According to HSE, Al2Bi2O3Sr3 in R32, no. 155 has a computed smallest direct gap of 1.95 eV and a computed band gap including spin-orbit coupling of 1.44 eV.

According to HSE, As6Ge5O25 in R-3, no. 148 has a computed smallest direct gap of 4.78 eV and a computed band gap including spin-orbit coupling of 4.78 eV.

According to HSE, La5LiN10OSi4 in P1, no. 1 has a computed smallest direct gap of 3.47 eV and a computed band gap including spin-orbit coupling of 3.41 eV.

At the r²SCAN+rVV10 level, F3H3Hg2O2 in P2_1, no. 4 shows a computed smallest direct gap of 2.41 eV.